Calculated properties

formula, case, theory, remark, isotropic ¹⁷O hyperfine coupling a [MHz], axial ¹⁷O hyperfine coupling b (A∥ = a + 2b) [MHz], quadrupole coupling eQVzz/h of ¹⁷O [MHz], net spin on the atom (in its Voronoi cell) [electrons]
low quartz (silicon(IV) oxide), "Zr_{Si}–As_{Si} center, charge 0, spin 1/2, about C1 symmetry, nucleus: O with 1 As at 1.72 Å and 1 Zr at 1.98 Å, 1.72 Å from the atom with the most spin", DD-PBE0 on HSE06 geometries, this charge is never the stable one, -5.10, -5.07, -6.65, 0.023